DFT results

Task: estimate the transition-state theory on optB88-vdW//r2SCAN+rVV10 result for the reaction MoOF4 → MoOF4* (between the inhibitors) at a full inhibitor layer of butanethiol (bound by BuSH → C4H9S* + ½ H2; 5.9 per nm²), less one molecule per cell, on bare Mo(110) slab (1.54 nm² periodic slab, gas held at 10 Pa) (remark: not checked against measurements; from a constrained structure, not a true saddle; the adsorbed precursor is ionized, so this holds only at about one per cell; the inhibitors move aside, over an unknown barrier; the top may be a constrained point on the way into the layer; with estimated vibrations).
Answer: log10 of the rate constant of the reaction from the adsorbed state in s⁻¹ (400 °C) 10.1

Q: What does transition-state theory on optB88-vdW//r2SCAN+rVV10 give for methoxytrimethylsilane adsorbed on amorphous Si$_{3}$N$_{4}$ with 4.3×10¹⁴ cm⁻² NH$_{2}$ and 4.3×10¹⁴ cm⁻² NH (1.16 nm² surface unit cell) (remark: not checked against measurements; one patch of a glass that a learned potential made; the slab has a lower form)?
A: The Arrhenius activation energy of molecular desorption (250 °C) is 0.72 eV, the log10 of the rate constant of molecular desorption in s⁻¹ (150 °C) is 8.8, the log10 of the rate constant of molecular desorption in s⁻¹ (250 °C) is 10.4, the log10 of the rate constant of molecular desorption in s⁻¹ (350 °C) is 11.5 and the log10 of the rate constant of molecular desorption in s⁻¹ (450 °C) is 12.3.

Task: estimate the HSE06 ΔSCF on r2SCAN geometries result for a Zn atom (neighbours O at 1.89, 1.92, 2.05 and 2.08 Å; nearest metal In at 2.92 Å; 2.36 Å from the defect) at interstitial H (charge +1; as a hydroxyl; nearest metals Zn at 2.4 Å, In at 2.5 Å, In at 2.7 Å, In at 2.7 Å and Zn at 3.6 Å) in InGaZnO$_{4}$ (amorphous, low density, 5.24 g/cm³) (remark: not checked against measurements; a learned potential made the glass; without the cell's charged background, about 0.2 eV higher per unit of positive charge).
Answer: core-level Zn 2p binding-energy shift (relative to its element's mean in the defect-free film) -0.03 eV

Q: What does PBE0-D3(BJ) give for gaseous Si(SiH3)F3?
A: The Si-Si distance (centre to ligand) is 2.328 Å, the Si-F distance (centre to ligand) is 1.582 Å, the intrinsic atomic orbital charge on the central Si is 1.68 e and the Bader charge on the central Si is 2.04 e.

Task: estimate the r2SCAN+rVV10 result for the band of the antisymmetric N-H stretch of NH2 bonded to Ge (one mode per cell) at the reacting site after the step NH3(g) → NH2* + H* (at the two atoms of one dimer (bare Ge and bare Ge)) on otherwise H-covered Si(001)-2×1 (2.4 nm² cell) (remark: not checked against measurements; this method's intensities are noisy on Si and Ge, and weak ones by twofold or more; the product may have lower forms).
Answer: infrared intensity (per cell, field normal to the surface) 0.1 km/mol

Q: What does rev-vdW-DF2 give for surface-bound SiBr$_{4}$ on silicon-terminated Mo$_{3}$Si(110) (remark: this method missed its lab check)?
A: The adsorption energy (negative if bound) is -0.65 eV and the formation energy (against HBr(g), SiH4(g) and H2(g)) is -3.65 eV.

Task: estimate the B2GP-PLYP-D3(BJ)//ωB97X-D3(BJ) result for electron-impact dissociative attachment of BBr$_{3}$ gas forming BBr$_{2}$ and Br⁻ (remark: not checked against measurements).
Answer: thermochemical threshold energy at 0 K 0.96 eV

Task: estimate the DFT-r2SCAN result for interstitial F next to interstitial H in wurtzite GaN in P63mc (charge 0, Cs symmetry, atom: the defect's H, with 1 N as neighbours).
Answer: single-atom (Einstein) wavenumber (stiffest axis, with all other atoms held) 3449 cm-1, single-atom (Einstein) wavenumber (middle axis, with all other atoms held) 1005 cm-1 and single-atom (Einstein) wavenumber (softest axis, with all other atoms held) 720 cm-1

Q: What does r2SCAN+rVV10 give for cerium-doped Hf$_{0.5}$Zr$_{0.5}$O$_{2}$ in the polar Pca2_1 phase, Ce on 6.25% of cation sites ((111) film, ε$_{xx}$ = ε$_{yy}$ = +2%, single SQS cell (Hf$_{15}$Zr$_{15}$Ce$_{2}$O$_{64}$))?
A: The density is 7.978 g/cm³ and the effective polar phonon frequency is 279 cm-1.

Q: What does r2SCAN+rVV10//rev-vdW-DF2 give for OBO adsorbed on Ir(211) (remark: the same calculation in rev-vdW-DF2 missed its lab check)?
A: The formation energy (against H2O(g), BH3(g) and H2(g)) is -3.22 eV.

Q: What does rev-vdW-DF2//r2SCAN+rVV10 give for the etch step (*O)3SiH + HF(g) → (*O)2SiHF + *OH (HF breaking the Si-O back bond) on α-cristobalite SiO$_{2}$ cut along the (101) plane and hydroxylated to 4.9 Q³ Si–OH groups per nm² (1.63 nm² supercell) (remark: not checked against measurements)?
A: The adsorption energy before reaction (negative if bound) is -0.64 eV, the reaction energy (from the separated reactants to the product) is 0.11 eV and the reaction energy (from the separated reactants to the product, at the best site found) is -0.38 eV.

Task: estimate the r2SCAN-D4//ωB97X-D3(BJ) result for electron-impact dissociative attachment of PH$_{2}$(CF$_{3}$) gas forming PH(CF$_{3}$) and H⁻ (remark: not checked against measurements).
Answer: thermochemical threshold energy at 0 K 2.68 eV

Q: What does HSE06 on r2SCAN geometries give for an In atom (neighbours O at 2.08, 2.12, 2.23, 2.26, 2.27 and 2.31 Å; nearest metal In at 3.21 Å; 5.44 Å from the defect) at an O vacancy (charge +1; the missing O was bonded to 3 In and 1 Ga; nearest metals In at 2.1 Å, In at 2.1 Å, Ga at 2.4 Å, In at 2.6 Å and In at 3.6 Å) in In-Ga-O in the amorphous phase (In:Ga at. ratio 3:1) (remark: a learned potential made the glass; it may ionize in a larger cell; this form is never the stable one in HSE06)?
A: The net s spin on the atom (in its PAW sphere) is 0.003 electrons, the net p spin on the atom (in its PAW sphere) is 0.001 electrons and the net d spin on the atom (in its PAW sphere) is 0.000 electrons.

Q: What does DFT-r2SCAN give for the vacancy in fcc Cu (remark: the same calculation in PBEsol missed its lab check)?
A: The isotropic principal value of the elastic dipole (positive if it expands the crystal) is -3.9 eV.

Task: estimate the ωB97M-V//ωB97X-D3(BJ) result for gaseous TaBr⁻ (anion of: tantalum monobromide).
Answer: ground-state spin multiplicity 4

Task: estimate the harmonic transition-state theory on optB88-vdW//rev-vdW-DF2 result for the reaction CH3NC(CH2)NCH2* → CH3NC(CH2)N* + CH2* on Si-terminated NiSi2(111) (remark: the same calculation in rev-vdW-DF2 missed its lab check on barriers).
Answer: log10 of the forward rate constant in s⁻¹ (200 °C) 2.1, log10 of the forward rate constant in s⁻¹ (300 °C) 4.1, log10 of the forward rate constant in s⁻¹ (400 °C) 5.4 and log10 of the backward rate constant in s⁻¹ (300 °C, per site at unit coverages) 4.5

Task: estimate the ωB97M-V//ωB97X-D3(BJ) result for gaseous MoCpH(CO) (name: carbonyl(cyclopentadienyl)hydridomolybdenum) (remark: not checked against measurements; a ground state's spin is unsure).
Answer: adiabatic electron affinity 1.27 eV and anion vertical detachment energy 1.68 eV

Q: What does RPBE//rev-vdW-DF2 give for surface-bound CoCl on silicon-terminated CoSi$_{2}$(111) (remark: the same calculation in rev-vdW-DF2 missed its lab check)?
A: The formation energy (against Co(s), HCl(g) and H2(g)) is -0.95 eV.

Task: estimate the transition-state theory on r2SCAN+rVV10 result for the reaction OH* + BuSH → SBu* + H2O (BuSH = butanethiol) on Cu$_{2}$O(100) with bridging OH at an areal density of 5.6/nm², standing in for copper's native oxide (1.43 nm² periodic slab, gas held at 10 Pa) (remark: this method missed its lab check on sticking probabilities).
Answer: Arrhenius activation energy of the reaction from the adsorbed state (250 °C) 0.48 eV, log10 of the prefactor of the reaction from the adsorbed state in s⁻¹ (250 °C) 12.5, log10 of the rate constant of the reaction from the adsorbed state in s⁻¹ (250 °C) 7.8, log10 of the reverse rate constant in s⁻¹ (250 °C) 8.4 and log10 of the reaction probability per collision (250 °C) -3.0

Q: What does r2SCAN-D4//ωB97X-D3(BJ) give for electron-impact ion-pair formation from gas-phase TeHI giving TeI⁺ and H⁻ (remark: not checked against measurements)?
A: The thermochemical threshold energy at 0 K is 10.08 eV.

Q: What does PBE0-D3(BJ)//ωB97X-D3(BJ) give for the gas-phase reaction CH3C(O)OH + Si(OCH3)(OSiH3)3 → Si(OH)(OSiH3)3 + CH3OC(CH3)O (second reactant: a molecular model of a methoxy group; surface modeled: silica) (remark: not checked against measurements)?
A: The reaction enthalpy at 298 K is -9.8 kJ/mol.

Task: estimate the DFT-r2SCAN result for O at an interstitial site of the Σ5 (310)[001] symmetrical tilt boundary in CsCl-structured NiAl (most stable interstitial segregation site, A = 0.78 nm² per solute atom) (remark: not checked against measurements).
Answer: segregation energy from an interstitial site in bulk NiAl (negative if bound) -2.10 eV

Q: What does PBEsol on HSE06 geometries give for interstitial H adjacent to interstitial H in o-HfO$_{2}$ in Pca2$_{1}$ (charge +1, spin 1/2, about C1 symmetry, nucleus: H with 1 O at 0.97 Å and 2 Hf at 2.44 to 2.45 Å, part of the defect, 2.9 Å from the atom with the most spin) (remark: this charge is never the stable one; the electron may be partly the host's own)?
A: The isotropic ¹H hyperfine coupling a is -0.17 MHz, the axial ¹H hyperfine coupling b (A∥ = a + 2b) is 1.82 MHz and the net spin on the atom (in its Voronoi cell) is 0.003 electrons.

Task: estimate the RPBE//rev-vdW-DF2 result for CNH on Al/Ir-terminated IrAl(110) (remark: the same calculation in rev-vdW-DF2 missed its lab check).
Answer: formation energy (against CH4(g), NH3(g) and H2(g)) 1.91 eV

Q: What does B3LYP-D4/C-PCM give for aqueous GeH(GeH3)(SiH3)-SiH3 (before any attack on the bond shown by the dash)?
A: The Ge-Si distance (bond to the leaving group) is 2.390 Å.

Task: estimate the ωB97M-V/SMD//B3LYP-D4 result for intermediate 1 for Si-N scission in Si(OH)$_{3}$-N(SiH$_{3}$)$_{2}$ (Si3N4 cluster model) by aqueous H$_{2}$PO$_{4}$⁻ (3 further explicit waters, etchant at 1 mol/L, associative path; at this point: adduct).
Answer: Si-N Wiberg bond order (bond to the leaving group) 0.69, intrinsic atomic orbital charge on the central Si 1.82 e and intrinsic atomic orbital charge on the leaving N -1.34 e

Task: estimate the BEEF-vdW on rev-vdW-DF2 geometries result for an ordered monolayer of the phosphonic acid C11H25O3P (R-PO(OH)2 → RPO3H* + H*, R = undecyl, H* on a surface anion) on bare monoclinic WO3(001) (remark: not checked against measurements; a small difference, which magnifies errors; at one density or more, protons moved, so the layer isn't quite the equation's product).
Answer: reaction energy per added molecule (on going from 1.84 to 3.69 per nm², negative if favourable) -1.7 eV

Task: estimate the DFT-r2SCAN result for a Zn atom (bonded to 4 O; 3.06 Å from the defect) at interstitial H (charge -1; as H on metal; nearest metals Zn at 1.6 Å, Zn at 1.7 Å, In at 2.7 Å, Zn at 2.7 Å and In at 2.8 Å) in In-Zn-O in the amorphous phase (In:Zn at. ratio 1:3) (remark: not checked against measurements; a learned potential made the glass; usually not the lowest form at this charge; without the cell's charged background, about 0.2 eV higher per unit of positive charge; with the core hole its sign may differ).
Answer: initial-state Zn 1s binding-energy shift (relative to its element's mean in the defect-free film) 0.14 eV and initial-state Zn 1s binding-energy shift (relative to the same atom without the defect) 0.02 eV

Q: What does PBEsol on HSE06 geometries give for interstitial H adjacent to B substituting for Ge in zinc-blende SiGe (an ordered alloy, charge -1, spin 1/2, about C3v symmetry, nucleus: Si with 4 Ge at 2.39 to 2.41 Å, 3.71 Å from the atom with the most spin, mean of 3 alike) (remark: this charge is never the stable one; probably depends on the cell's size; the isotropic part lacks core polarization)?
A: The isotropic ²⁹Si hyperfine coupling a is -24.4 MHz and the axial ²⁹Si hyperfine coupling b (A∥ = a + 2b) is -0.87 MHz.

Q: What does ωB97M-V//ωB97X-D3(BJ) give for the gas-phase dissociation SnMe2(OMe) → SnMe(OMe) + CH3 (remark: not checked against measurements)?
A: The bond dissociation energy at 0 K is 1.25 eV.

Task: estimate the DFT-r2SCAN result for an In atom (neighbours O at 2.13, 2.14, 2.18, 2.20, 2.20 and 2.26 Å; nearest metal Ga at 3.04 Å; 3.17 Å from the defect) at interstitial H (charge +1; as a hydroxyl; nearest metals Ga at 2.4 Å, In at 2.7 Å, Ga at 2.8 Å, In at 2.8 Å and In at 2.8 Å) in a-InGaZnO (In:Ga:Zn = 4:2:3) (remark: such values missed their lab check, which had only other elements; a learned potential made the glass; the sign means little, as η is near 1).
Answer: quadrupole coupling C_Q of ¹¹⁵In -40 MHz and field-gradient asymmetry η 0.90

Task: estimate the unimolecular rate theory on ωB97M(2)//PBE0-D3(BJ) result for gaseous CH3C(CH2)NC(CH3)NC(CH3)CH3 (10 Pa in N$_{2}$ carrier gas at 100 Pa) (remark: the same calculation in ωB97M-V missed its lab check on main-group rates; faster routes may be missing).
Answer: log10 of an upper bound on the total one-step unimolecular decomposition rate in s⁻¹ (100 °C) -27.0, log10 of an upper bound on the total one-step unimolecular decomposition rate in s⁻¹ (200 °C) -17.0, log10 of an upper bound on the total one-step unimolecular decomposition rate in s⁻¹ (300 °C) -10.5, log10 of an upper bound on the total one-step unimolecular decomposition rate in s⁻¹ (400 °C) -5.9 and temperature at which an upper bound on the total one-step unimolecular decomposition rate reaches 0.01 s⁻¹ 520 °C